Computed values

At the harmonic transition-state theory on RPBE//rev-vdW-DF2 level, H abstraction, Mo((CH₃)₃CN)2(N(CH₃)₂)2(ads) → Mo((CH₃)₃CN)2(CH₃NCH₂)(N(CH₃)₂)(ads) + H(ads), on Mo(321) with 16.2 B atoms/nm² preadsorbed (in-plane cell area 1.67 nm²) (remark: the barrier may be far too high, as the path may not begin at the reactant's lowest pose; only an estimate, as no saddle converged; may be too fast, as any rise to the separated fragments isn't counted) shows a log10 of the reactive sticking coefficient at 300 °C of -19.0.